First-principles data

Within r2SCAN, La2MgNbO6 in No. 14 is found to have a magnetisation of 0.091 T. LaCoPdAs2 in No. 129 was studied in r2SCAN, where its states at the Fermi level equals 0.40 per eV per atom. Within r2SCAN, LaAu3Ge in No. 8 is found to have a mean Bader charge (La) of 1.76 e, a mean Bader charge (Au) of -0.66 e and a mean Bader charge (Ge) of 0.23 e. Within r2SCAN, Ba2Pt6SnB in R-3m is found to have a plasma frequency of 3.17 eV, a rms Fermi velocity of 5.54 ×10⁵ m/s, a resistivity times mean free path of 29.5 ×10⁻¹⁶ Ω m², a lowest plasma frequency of 2.10 eV, a highest plasma frequency of 3.58 eV and a resistivity times mean free path along best axis of 23.8 ×10⁻¹⁶ Ω m². Mg3HfPt2 in No. 26 was studied in r2SCAN, where its resistivity times mean free path along worst axis equals 30.7 ×10⁻¹⁶ Ω m². Within r2SCAN+rVV10 shifted to the HSE06 gap, Ca2Sn2Se5 in No. 36 is found to have a refractive index at 589 nm (along a) of 3.16, a refractive index at 589 nm (along b) of 2.90 and a refractive index at 589 nm (along c) of 3.17. Within r2SCAN, Ti5TaFe4 in No. 123 (remark: metallic, and in good metals electrons carry most of the heat) is found to have a bulk over shear modulus of 1.98, a longitudinal sound speed of 6.40 km/s, a transverse sound speed of 3.52 km/s, a mean sound speed of 3.92 km/s, a Debye temperature of 488 K and a minimum lattice thermal conductivity of 1.3 W/(m K). Within r2SCAN, CaTiSi2O7 in No. 5 is found to have a volume of 11 Å³ per atom.